First-principles data

| Compound | Theory | Remark | Cahill-Pohl minimum thermal conductivity at 300 K [W/(m K)] | Cahill-Pohl minimum thermal conductivity at high temperature [W/(m K)] | Longitudinal speed of sound [km/s] | Transverse speed of sound [km/s] |
|---|---|---|---|---|---|---|
| melt-quenched amorphous SiO₂-Li₂O-Y₂O₃ (molar ratio 71.8:18.6:9.6) | r²SCAN+rVV10 | a learned potential made the glass | 1.1 | 1.3 | 5.75 | 3.22 |
| melt-quenched amorphous Ge₄₃Se₃₂Sb₂₅ | r²SCAN+rVV10 | a learned potential made the glass; its conductivities tend to be high | 0.38 | 0.39 | 3.01 | 1.70 |
| melt-quenched amorphous (SiO₂)₀.₅₉₂(CaO)₀.₄₀₈ | r²SCAN+rVV10 | a learned potential made the glass | 1.0 | 1.2 | 5.76 | 3.20 |
| melt-quenched amorphous BaO-Al₂O₃-HfO₂ (molar ratio 43.6:21.2:35.2) | r²SCAN+rVV10 | a learned potential made the glass | 0.71 | 0.76 | 4.18 | 2.20 |
| melt-quenched amorphous Si₀.₅₈La₀.₂₅Al₀.₁₇O₀.₈N₀.₆₆ | r²SCAN+rVV10 | a learned potential made the glass | 1.1 | 1.3 | 6.21 | 3.40 |
| melt-quenched amorphous ZnO-Ga₂O₃-SnO₂ (molar ratio 47.1:17.6:35.3) | r²SCAN+rVV10 | a learned potential made the glass | 0.97 | 1.1 | 5.16 | 2.64 |
| amorphous Hf47Zr28Ta13Al12 oxide | r²SCAN+rVV10 | a learned potential made the glass | 0.94 | 1.1 | 4.98 | 2.57 |
| melt-quenched amorphous La₂O₃-TiO₂-Y₂O₃ (molar ratio 39.3:51.9:8.9) | r²SCAN+rVV10 | a learned potential made the glass | 0.85 | 0.94 | 5.00 | 2.53 |